DFT results

Formula	Symmetry	Case	Theory	B0 [GPa]
CoPdZnO4	Imma	-	PET-OMat-S (machine-learned potential)	159
TaS2	R-3m	-	rVV10	49
Ti3Rh6In2Sn	Immm	-	MACE-MPA-0 (machine-learned potential)	180
NiPdSi2	P4mm	-	MACE-MPA-0 (machine-learned potential)	148
trigonal Co3PtNi2	No. 156	-	MACE-MPA-0 (machine-learned potential)	205
orthorhombic InGa4P2Sb3	No. 44	-	PET-MAD-S 1.6 (machine-learned potential)	54
tetragonal CuAl2AsSe2	No. 119	-	PET-MAD-S 1.6 (machine-learned potential)	67
cubic Hf3Pt	No. 223	in the unit cell of Ti3Pt	GGA-PBEsol	345
trigonal Cs2CeBr6	No. 164	-	SG4	8
AgNiSn	F-43m	-	PET-OMat-S (machine-learned potential)	94
tetragonal Ti2Fe2Co2AlGa	No. 115	in the unit cell of Ti2Fe2Ir2AlGa	r²SCAN	133
triclinic C6H10Cl4N4Sn	No. 2	-	rVV10	12